Calculated properties

formula, space group, system, method, remark, result
atomic N adlayer on the stepped Ir(211) surface, -, 9.6 N atoms/nm², rev-vdW-DF2, "this method missed its lab check on pure metals; metastable, as a structure with two adatoms bonded lies lower", "layer adsorption energy per N atom, referenced to NH3(g) minus 3/2 H2(g), exothermic negative 1.03 eV"
adsorbate-free β-Si3N4(0001), -, "F atom (bonded to Si of the surface; F-surface Si 1.61 Å) of reacted CF4 (split into CF2 (on N) and 2 × F (on Si)), coverage 0.67 per nm²", PBEsol ΔSCF on r2SCAN+rVV10 geometries, "not checked against measurements; the surface is metastable, as it has a lower form; other products may be lower", "E_B(F 1s) − E_B(F 1s, F bonded to C in CF4 gas) -3.75 eV"
ZrN, "Fm-3m, no. 225", "phosphorus trapped by the zirconium vacancy, P next to 1 N", r2SCAN, "rough, from a coarse k-mesh", relaxation volume ΔV_rel 6.8 Å³
reaction Fe(CO)4(PF3)(g) → Fe(CO)3(PF3)(g) + CO(g), -, -, r2SCAN-D4//ωB97X-D3(BJ), not checked against measurements; the double hybrid and the other functionals disagree; a ground state's spin is unsure, BDE(0 K) 1.91 eV
"initially bare TiN(100), after adsorbing 2.8 S per nm²", -, 0.71 nm² cell, r2SCAN+rVV10, "a rebuilt layer, which a real surface needn't reach", "mean QTAIM (Bader) atomic charge in the starting surface, surface Ti subsequently bonded to 1 added S 1.84 e; average Bader charge on surface Ti atoms with 1 added S, after surface modification 1.86 e; mean d(Ti–N) of intact back bonds, pre-modification, surface Ti receiving 1 added S 2.118 angstrom; mean Ti–N back-bond length after modification, intact back bonds of surface Ti bonded to 1 added S 2.183 angstrom"
"loss of one H atom from adsorbed Pt(CH3)2(CO)2 to the Pt(111) surface, leaving Pt(CH2)(CH3)(CO)2* and H*", -, -, rev-vdW-DF2, -, "transition-state C–H bond length for the bond being broken 1.53 angstrom; imaginary frequency of the transition state (magnitude, rigid slab) 766 cm⁻¹; Q_ads^TS (Bader, net) 0.01 e; ZPE(TS) − ZPE(reactant state) -0.16 eV"
beta-SiC, -, "gold dopant on a silicon site (Au_Si), 3C polytype, charge 0, spin 3/2, about Td symmetry, nucleus: C with 3 Si at 1.85 Å and 1 Au at 2.12 Å, 2.12 Å from the atom with the most spin, mean of 4 alike", r2SCAN on HSE06 geometries, -, N↑ − N↓ in the atom's Voronoi cell 0.383 electrons
AlN(10-10) surface without adsorbates, -, "reaction H2 → H* + H* (dissociative adsorption), 0.93 nm² cell", transition-state theory on RPBE//r2SCAN+rVV10, r2SCAN+rVV10 missed its lab check on barriers, log10 of the reaction rate per free site in s⁻¹ from the gas at 1 Torr and 100 °C 2.9; log10 of the reaction rate per free site in s⁻¹ from the gas at 1 Torr and 200 °C 3.0; log10 of the reaction rate per free site in s⁻¹ from the gas at 1 Torr and 300 °C 3.1; log10 of the reaction rate per free site in s⁻¹ from the gas at 1 Torr and 400 °C 3.2